Computed values

Crystal, Space group, System, Functional, Remark, Result
4H-SiC, P63mc, "interstitial Ti, net spin 3 μB at charge +1 and 2 μB at charge 0", DD-r2SCAN, "the spin is unsure; from an extrapolated curve; such barriers missed their lab check, and real ones can be far lower", "classical activation energy for electron capture at charge +1, from the CC diagram 0.07 eV"
extra hydrogen atom in an interstitial position near the SiO2/SiC(1-100) boundary (4H polytype), -, "0.1 Å into the 4H-SiC from interface 1, bonded to 1 O at charge +1, bonded to 1 O at charge -1", DFT-HSE06, one site in one model; its depth differs with its charge; this method missed its lab check, position of the +1/0 charge transition level relative to the valence-band maximum of 4H-SiC 2.14 eV; +1/0 transition level below the CBM of 4H-SiC 1.00 eV; defect level (+1/0) above EV of a-SiO2 4.28 eV; (+1/0) charge transition level below the CBM of amorphous SiO2 3.19 eV
an isolated pair of neutral Cu and Lu atoms, -, "lowest electronic state found, head-on collision, by centre-of-mass energy", scalar-relativistic r2SCAN, not checked against measurements, apsis of the collision at 1 eV 1.845 angstrom; apsis of the collision at 3 eV 1.733 angstrom; apsis of the collision at 10 eV 1.528 angstrom; apsis of the collision at 30 eV 1.309 angstrom; apsis of the collision at 100 eV 1.065 angstrom; apsis of the collision at 300 eV 0.850 angstrom
monoclinic HfO2, P21/c, "Al on Hf's site next to F on O's site, charge +1, spin 1/2, on the O site with 3 Hf at a mean 2.08 Å, about C1 symmetry, nucleus: O with 3 Hf at 2.12 to 2.21 Å and 1 O at 2.40 Å, with the most spin", DFT-HSE06, "a lower, rearranged state exists", l = 1 component of the spin population in the atom's PAW sphere 0.598 electrons
Σ51(117)[1-10] symmetric tilt GB in fcc Al, -, -, DFT-PBEsol, not checked against measurements; the cut leaves faces that lie above the crystal's plain ones, "work of separation, W_sep 1.85 J m⁻²"
Mo(110) (clean surface), -, "reaction Mo(NMe2)4 → C8H23MoN4* + H* (by C-H scission; Mo(NMe2)4 = tetrakis(dimethylamido)molybdenum), 1.12 nm² surface unit cell, gas-phase pressure of 10 Pa", transition-state theory on optB88-vdW//r2SCAN+rVV10, r2SCAN+rVV10 missed its lab check on sticking probabilities; other bonds change too; the adsorbed molecule has a nearly broken bond; with estimated vibrations, "Arrhenius activation energy for reaction from the adsorbed state (250 °C) 0.40 eV; log k (base 10, k in s⁻¹) for the surface reaction from the adsorbed state at 250 °C 9.2"
second transition state in the aqueous cleavage of the Si-O bond of Si(OH)3-OZr(OH)3 (a cluster model of a silicate of Zr) by water, -, "3 further explicit waters, in pure water, associative path; at this point: Si-O breaks", B3LYP-D4/C-PCM, -, d(Si–O) for the bond to the leaving group 2.257 angstrom; absolute value of the imaginary frequency 184 cm⁻¹
gaseous AlCl(NMe3), -, name: chloro(trimethylamine)aluminium, binary-encounter-Bethe (BEB) theory on Hartree-Fock orbitals with an ωB97M-V threshold, not checked against measurements, "kiz (Maxwellian, Te = 2 eV) 1.2e-15 m³/s; kiz (Maxwellian, Te = 3 eV) 6.6e-15 m³/s; kiz (Maxwellian, Te = 5 eV) 3.1e-14 m³/s; kiz (Maxwellian, Te = 10 eV) 1.3e-13 m³/s"
amorphous-phase InGaZnO4, -, "In atom (neighbours O at 2.08, 2.09, 2.13, 2.26 and 2.27 Å; nearest metal Zn at 3.10 Å; 2.35 Å from the defect) at an O vacancy (charge +1; the missing O was bonded to 3 In and 1 Zn; nearest metals In at 2.1 Å, In at 2.3 Å, In at 2.4 Å, Zn at 2.4 Å and Zn at 3.0 Å)", LAK on r2SCAN geometries, a learned potential made the glass; it may ionize in a larger cell; this form is never the stable one in HSE06, local s spin magnetization inside the PAW sphere 0.010 electrons; p contribution to the atom's net spin in its projector augmented-wave (PAW) sphere 0.001 electrons; d-orbital spin population in the atom's PAW sphere 0.001 electrons
amorphous Al2O3 with 7.2 F per nm², -, "surface Al atom (bonded to F and 3 O; 1.6 Å below the adsorbate-free surface's top heavy atom) beside intact adsorbed HF, coverage 0.90 per nm²", r2SCAN on r2SCAN+rVV10 geometries, "one small patch, and a learned potential made the glass; the surface is metastable, as it has a lower form; at best metastable, as a reacted form is lower; a bond of the surface opens", Q_Bader of Al (ground state) 2.49 e; Bader charge of Al with the core hole (hole charge included) 2.95 e
Ge(100)-2×1 with both atoms of every dimer capped by a single H, -, "reaction Ge-H* + SiCl4 → Ge-SiCl3* + HCl (ligand exchange on a hydrogen-ended surface), lateral cell area of 1.28 nm²", ωB97M-V//r2SCAN+rVV10, not checked against measurements, "binding energy before reaction (negative if bound) -0.44 eV; reaction energy after desorption of the gaseous product, relative to the separated reactants 0.22 eV; energy of the adsorbed products relative to the separated reactants, before desorption 0.04 eV; desorption energy of the gaseous product 0.18 eV"
Ru(0001) (clean surface), -, "reaction Ru(C6H6)(chd) → C12H13Ru* + H* (by C-H scission; Ru(C6H6)(chd) = (benzene)(1,3-cyclohexadiene)ruthenium) at a full inhibitor layer of acetylacetone (enol) (bound by Hacac → C5H7O2* + ½ H2; 2.5 per nm²), 1.57 nm² surface unit cell, gas-phase pressure of 10 Pa", transition-state theory on rev-vdW-DF2//r2SCAN+rVV10, "not checked against measurements; an unconfirmed saddle; assumes that the H is carried off; the inhibitors move aside, over an unknown barrier; with estimated vibrations", "log₁₀ of the net reaction rate per surface site (s⁻¹) at 150 °C, side reactions ignored -4.2; log₁₀ of the net reaction rate per surface site (s⁻¹) at 250 °C, side reactions ignored -3.6; log₁₀ of the net reaction rate per surface site (s⁻¹) at 350 °C, side reactions ignored -3.2"
As in place of one Si atom in the top plane of the Si/Ti-terminated C54-TiSi2(131) surface, -, indices refer to a cell with a < b < c, RPBE on rescaled rev-vdW-DF2 geometries, the same calculation in rev-vdW-DF2 missed its lab check on pure metals, "ΔE_sub (As from AsH3(g) − 3/2 H2(g), Si to Si(s)) -1.13 eV; E_seg (vs. equivalent site 4.6 Å deep, negative when this site is preferred) -0.80 eV"
(-111) surface of β-ZrF4, -, "reaction Zr* + F* + SiBr4(g) → ZrBr* + SiFBr3(g) at a top Zr atom (originally bonded to 6 F), A = 1.80 nm² per surface cell", rev-vdW-DF2//r2SCAN+rVV10, not checked against measurements, energy of reaction for ligand uptake -0.18 eV
amorphous Si3N4 with 4.3 NH2 and 4.3 NH per 100 Å² of surface, -, "reaction [C2H3O2]* + Mo(NMe2)4 → NMe2* + [C2H3O2]Mo(NMe2)3 (Mo(NMe2)4 = tetrakis(dimethylamido)molybdenum) at a full inhibitor layer of acetic acid (bound by AcOH + NH2* → C2H3O2* + NH3; 4.3 per nm²), less one molecule per cell,, slab cell with a surface area of 1.16 nm²", HSE06-D3(BJ)//r2SCAN+rVV10, not checked against measurements; its edge-sharing tetrahedra may be unusually reactive; one patch of a glass that a learned potential made; the slab has a lower form, adsorbed-product state energy with respect to the isolated reactants -1.20 eV; overall energy change of reaction from isolated reactants to isolated products -0.34 eV
"Fe–Ni pair (neutral atoms, isolated)", -, "lowest state identified, spin-unrestricted SCF", scalar-relativistic MP2, "less sure, as one determinant describes the pair poorly; unlike r2SCAN's", excess of α over β electrons at an interatomic distance of 0.5 Å 4; excess of α over β electrons at an interatomic distance of 1.8 Å 6
gas-phase ion-pair formation e⁻ + Ag(Me-amd) → Ag⁺ + Me-amd⁻ + e⁻, -, "Me-amd: N,N'-dimethylacetamidinato", ωB97M-V//ωB97X-D3(BJ), not checked against measurements, thermochemical threshold Eth(0 K) 7.60 eV
LiBr-loss channel in gas-phase electron ionization of (LiBr)2 yielding LiBr⁺ and 2 electrons, -, -, ωB97M-V//ωB97X-D3(BJ), not checked against measurements, thermochemical threshold Eth(0 K) 10.97 eV
gas-phase reaction MoOF4 + SiF(OH)(OSiH3)2 → Mo(OSiF(OSiH3)2)(OH)F4, -, second reactant: a molecular model of a silanol beside a fluoride; surface modeled: silica, r2SCAN-D4//ωB97X-D3(BJ), not checked against measurements, singlet TS enthalpy relative to isolated reactants (T = 298 K) 59.8 kJ mol⁻¹
amorphous HfO2 on amorphous Al2O3, -, Hf atom (bonded to 6 O at 2.08 to 2.76 Å and 1 Al at 3.09 Å; 2.1 Å from the defect's centre; 0.4 Å into the amorphous HfO2 from the interface) at an O vacancy (charge -2; 0.5 Å into the amorphous Al2O3 from the interface) in a stack, r2SCAN ΔSCF on HSE06 geometries, atoms' shifts narrowly missed their lab check; one small model of the interface; the frozen core made Hf's shifts 21% too large in test molecules, defect-induced shift in the Hf 4f binding energy of the same atom -1.95 eV
the gas-phase dissociative ionization e⁻ + W(NtBu) → W⁺ + NtBu + 2 e⁻, -, -, B2GP-PLYP-D3(BJ)//ωB97X-D3(BJ), not checked against measurements; spin-contaminated, thermochemical threshold Eth(0 K) 13.35 eV
(001) silicon with Hf0.5Zr0.5O2 over an interlayer of SiO2, -, mean line of the regular Si atoms inside the amorphous SiO2 on the channel's upper face in a stack, PBEsol on HSE06 geometries, one small model of the interface; the frozen core made Si's shifts 12% too large in test molecules, σ(ΔEB) over atoms for Si 2p (initial state) 0.22 eV
bond scission in a free BH(NH2)2 molecule to form BH(NH2) and NH2, -, -, PBE0-D3(BJ)//ωB97X-D3(BJ), not checked against measurements, "bond strength (BDE, 0 K) 5.39 eV"
Cu, Fm-3m, "substitutional-interstitial Ti-N pair (Ti on the Cu site), supercell with 108 lattice sites", DFT-r2SCAN, not checked against measurements, binding energy of the lowest-energy configuration found (positive = attractive) 1.474 eV